Calculations on an O atom (bonded to 4 In; 2.65 Å from the defect) at interstitial H (charge -1; as H on metal; nearest metals In at 1.8 Å, In at 2.0 Å, Ga at 3.2 Å, In at 3.3 Å and Zn at 3.5 Å) in amorphous In-Ga-Zn oxide (In:Ga:Zn = 10:1:1) with r2SCAN meta-GGA (remark: such values missed their lab check; a learned potential made the glass; usually not the lowest form at this charge) yield a ¹⁷O QCC (C_Q) of 3.27 MHz and a quadrupole asymmetry parameter η of 0.37.